DFT results

Formula; Space group; System; Method; Result
Ge2Bi2Se5; -; nanosheet; mTASK; electron effective mass 0.15 electron masses
tetragonal Mn5Fe4Pd; No. 123; -; WC; formation energy 0.10 eV per atom
Zr2Sn; P4/nmm; -; PBEsol+SOC; density of states within about 0.2 eV of the Fermi level 0.786 states/eV per atom
Cu2Se3; R-3m; on the lattice of Cu2Te3; PBEsol+DMFT; "largest lasting moment of a d shell in the paramagnet 0.015 μB; largest instantaneous moment of a d shell 0.495 μB; mass enhancement of the quasiparticles 1.009"